With rev-vdW-DF2, we obtain for P₂TeSeS (C2/m, monoclinic) a volume of 23.3 Å3/atom. Calculations on VWGe4 (C2/m) (-0.8% biaxial strain in the (100) plane) with vdW-DF2 yield a near-Fermi-level density of states (DOS, window half-width ≈ 0.2 eV) of 0.482 states/eV per atom, an E_strained − E_unstrained of 1.697 meV atom⁻¹ and an average in-plane stress (tensile positive) of -2.146 GPa. Calculations on pyrite-type PtN₂ (under biaxial strain of -1.6% in the (001) plane) with HISS yield a calculated direct gap E_g,dir of 3.691 eV. Calculations on Nb₄Co₃PtSi₈ (I4̄2m, tetragonal) with N12 (remark: doubtful: it includes the strain energy of another functional's geometry) yield an E_f of -0.77 eV/atom. With DFT-LDA, we obtain for SrMgZrVO6 (F-43m) a net spin moment of 0.09 μB per atom. With HSE, we obtain for MgPb3Se2Te2 (R3m) (-1% biaxial strain in the (10-10) plane) a calculated bandgap energy of 0.91 eV. Calculations on In₂AlTeSe₂ (Cm, monoclinic) ((001) biaxial strain, ε_∥ = -3%, ε_⊥ = 0) with rev-vdW-DF2 yield a harmonic average of the effective mass of holes over crystal directions of 0.243 m0, an E_strained − E_unstrained of 15.53 meV atom⁻¹ and an average in-plane stress (tensile positive) of -2.895 GPa. With HSE, we obtain for MgIn2SiO6 (R-3) (on the lattice of MgY2SiO6) an electron band mass of 0.31 m0. Calculations on Mg₃OSe₂ (Immm, orthorhombic) with TPSS yield a harmonic average of the effective mass of holes over crystal directions of 0.547 m0 and a median of the energy distribution of optical transitions of 6.293 eV. With GFN1-xTB (tight binding), we obtain for WIr₇ (Fm3̄m, cubic) (remark: without LO-TO splitting) a top zone-centre optical mode of 143 cm⁻¹. With DFT-LDA, we obtain for TaWIr₆ (P6̄m2, hexagonal) a near-Fermi-level density of states (DOS, window half-width ≈ 0.2 eV) of 0.481 states/eV per atom. With PBEsol+DMFT, we obtain for YNiO2 (P4/mmm) (on the lattice of LaNiO2) a calculated bandgap energy of 0.00 eV.